Crystal	Symmetry	Case	Theory	Result
Zn2SiO4	I-42d	-	r²SCAN	high-frequency dielectric constant ε$_∞$ (r2SCAN) 3.22
Cr$_3$Al	P4/mmm	-	r²SCAN	B$_0$ 119 GPa
AgS2	Pa-3	-	r²SCAN+rVV10	mass density 4.89 g/cm3; E$_{compound}$ − E$_{competing}$ phases -39 meV atom⁻¹; cohesion energy 3.20 eV atom⁻¹; electronic DOS g(E$_F$) 0.44 per eV per atom
Zr$_5$Sn$_3$O	P6$_3$/mcm	(11-22) face	r²SCAN	non-dissociative H$_2$ adsorption energy with the r2SCAN functional -0.56 eV
gamma-Fe$_2$WO$_6$	-	double counting: following, kelvin: 600	PBEsol+DMFT at 600 K	relative DMFT spectral weight of the magnetic ions at the poorer gap edge (taken as 0 for no gap or a gap set by a wide band) 4 %
Lu2Sn2O7	Fd-3m	-	G₀W₀@r²SCAN (with r²SCAN's spin-orbit coupling added)	computed min. direct gap (G0W0, incl. SOC) 4.98 eV; computed E$_g$,dir − E$_g$ (G0W0+SOC) 0.00 eV
Nd$_5$Bi$_3$	P6$_3$/mcm	-	r²SCAN+rVV10	mass density 8.86 g/cm3; E$_{compound}$ − E$_{competing}$ phases -19 meV atom⁻¹; electronic DOS g(E$_F$) 0.81 per eV per atom
SrBiS2F	P4/nmm	-	HSE06+D3	net spin moment 0.00 μ_B/atom